First-principles data

Compound	Space group	System	Functional	Remark	Result
alpha-Ta	-	under +4.5% shear between [110] and [001]	DFT-r2SCAN	doubtful	E_strained − E_unstrained 8.441 meV atom⁻¹
rhombohedral BaBiO3	R-3	+2.25% biaxial strain in the (11-20) plane, other dimensions held	r²SCAN+rVV10	doubtful: the cells may differ in a second way, such as a distortion that only some of them made, so their differences needn't come from the stated change	E_strained − E_unstrained 11.83 meV atom⁻¹
ordered Cd0.6Hg0.4S0.8Te0.2	Imm2	biaxially strained by +3% in the (100) plane	N12	-	E_strained − E_unstrained 11.27 meV atom⁻¹; mean in-plane stress σ∥ (positive = tensile) 2.366 GPa
K2LiScI2Br4	I4/m	biaxially strained by -1.5% in the (110) plane	r²SCAN+rVV10	-	E_strained − E_unstrained 1.831 meV atom⁻¹; mean in-plane stress σ∥ (positive = tensile) -0.648 GPa
half-Heusler HfPtGe	F-43m	+1.2% uniaxial strain along [001]	DFT-r2SCAN	-	E_strained − E_unstrained 1.111 meV atom⁻¹; uniaxial stress (+ tensile, − compressive) 1.535 GPa
ordered WSe1.5Te0.5	P3m1	biaxially strained by +1.5% in the (0001) plane	optB88-vdW	-	E_strained − E_unstrained 6.122 meV atom⁻¹; mean in-plane stress σ∥ (positive = tensile) 2.795 GPa
Al3AsSb2	I-4m2	+3% strain along [001], no Poisson relaxation	PET-OMat-S+D3(BJ) (machine-learned potential)	-	E_strained − E_unstrained 6.295 meV atom⁻¹; uniaxial stress (+ tensile, − compressive) 2.498 GPa
half-Heusler LiZnAs	F-43m	+2% [110] uniaxial strain	WC	-	E_strained − E_unstrained 2.046 meV atom⁻¹; uniaxial stress (+ tensile, − compressive) 2.041 GPa
HfPtSi	F-43m	-2% uniaxial strain along [001]	DFT-PBEsol	-	E_strained − E_unstrained 3.663 meV atom⁻¹; uniaxial stress (+ tensile, − compressive) -3.033 GPa
Ge	P43212	-1.5% biaxial strain in the (001) plane	DFT-PBEsol	-	E_strained − E_unstrained 4.682 meV atom⁻¹; mean in-plane stress σ∥ (positive = tensile) -2.502 GPa
C	Fd-3m	+2.4% uniaxial strain along [111]	MACE-MPA-0 (machine-learned potential)	-	E_strained − E_unstrained 10.13 meV atom⁻¹; uniaxial stress (+ tensile, − compressive) 23.29 GPa
CaZrN2	R-3m	biaxially strained by +1% in the (0001) plane	AM05	-	E_strained − E_unstrained 3.292 meV atom⁻¹; mean in-plane stress σ∥ (positive = tensile) 4.139 GPa